Simulation summary

Compound; Space group; Theory; Remark; Result
HfGeSi4N8; Pm, monoclinic; PBEsol; -; "distance from hafnium to the closest atom in its first coordination shell 1.950 Å; maximum distance from Hf to its first-shell neighbors 2.034 Å"
HfNbSi2O8; P2; PBE; -; "distance from hafnium to the closest atom in its first coordination shell 2.059 Å; maximum distance from Hf to its first-shell neighbors 2.095 Å"
HfSn3O8; C2/m, monoclinic; PBEsol; -; "distance from hafnium to the closest atom in its first coordination shell 2.072 Å; maximum distance from Hf to its first-shell neighbors 2.077 Å"
ordered Hf0.125Ti0.875Si; Pm, monoclinic; r²SCAN; -; "distance from hafnium to the closest atom in its first coordination shell 2.625 Å; maximum distance from Hf to its first-shell neighbors 2.821 Å"
Hf4AgZnAl6; C2/m, monoclinic; PBEsol; -; "distance from hafnium to the closest atom in its first coordination shell 3.034 Å; maximum distance from Hf to its first-shell neighbors 3.294 Å"
ordered Hf0.5Zr0.5O2; P2_1/c, monoclinic; LDA; -; "distance from hafnium to the closest atom in its first coordination shell 2.060 Å; maximum distance from Hf to its first-shell neighbors 2.068 Å"
monoclinic HfO2; -; PBE; doubtful; distance from hafnium to the closest atom in its first coordination shell 2.060 Å
Hf2ZrS6; C2/m; PBE+D3(BJ); -; "distance from hafnium to the closest atom in its first coordination shell 2.534 Å; maximum distance from Hf to its first-shell neighbors 2.538 Å"